DFT results

Compound; Symmetry; System; Theory; Work function [eV]
(201) B20 chromium monogermanide surface; P213, no. 198; -; GGA-PBEsol; 4.5
(211) beta-Mn-type Mo3Al2C surface; -; -; r²SCAN+rVV10; 4.2
(031) orthorhombic Ti-Nb-Os compound TiNbOs surface; Cmcm, no. 63; -; r2SCAN meta-GGA; 3.8
(211) D03 Fe3Ga surface; -; -; r2SCAN meta-GGA; 4.2
(10-14) rhombohedral Ho-Sc-Fe compound HoSc2Fe9 surface; R-3m, no. 166; -; r2SCAN meta-GGA; 3.5
(011) orthorhombic Nd-Mg-Ni compound NdMg5Ni surface; Cmcm, no. 63; non-spin-polarized; r2SCAN meta-GGA; 3.2
(111) cubic hafnium tantalum nitride HfTa3N6 surface; Ia-3, no. 206; -; r2SCAN meta-GGA; 3.7
(100) orthorhombic Zr-Ti-Mo compound ZrTiMo surface; Imma, no. 74; -; r2SCAN meta-GGA; 3.6
(0001) hexagonal Zr-Pb compound Zr5Pb3 surface; P63/mcm, no. 193; -; r2SCAN meta-GGA; 3.3
(101) orthorhombic magnesium aluminum silicide MgAlSi surface; Pnma, no. 62; -; GGA-PBEsol; 3.8
(110) orthorhombic barium gallium germanide Ba2Ga3Ge surface; Fmmm, no. 69; -; r²SCAN+rVV10; 3.1
(001) orthorhombic nickel chromium sulfide Ni2CrS4 surface; Imma, no. 74; -; r2SCAN meta-GGA; 5.5
(102) tetragonal V-Cu-Al compound VCuAl2 surface; P4/mmm, no. 123; -; r²SCAN+rVV10; 4.6
Ta2W3; I4/mmm; (110) surface; r2SCAN meta-GGA; 4.8
Ir2Pt; P-3m1; (01-11) surface; r2SCAN meta-GGA; 5.6
MgPt2Al; P4/mmm; (102) surface; r2SCAN meta-GGA; 4.7
Pt3B; P6322; (0001) surface; r2SCAN meta-GGA; 5.6
Ti4MnBi2; I4/mcm; (110) surface, no spin; r2SCAN meta-GGA; 4.8
(211) α-pentatantalum trisilicide surface; I4/mcm, no. 140; -; r2SCAN meta-GGA; 4.3
(102) orthorhombic molybdenum digermanide surface; Pnma, no. 62; -; RPBE; 4.3
(110) cubic Sc-Pt compound ScPt7 surface; Fm-3m, no. 225; -; r2SCAN meta-GGA; 5.0
(023) orthorhombic titanium zinc nitride Ti4ZnN2 surface; Cmcm, no. 63; -; r2SCAN meta-GGA; 3.6
(20-1) monoclinic scandium nickel silicide Sc3NiSi3 surface; C2/m, no. 12; non-spin-polarized; r²SCAN+rVV10; 3.1
(111) orthorhombic yttrium tungsten nitride YWN2 surface; Pnma, no. 62; -; r2SCAN meta-GGA; 3.5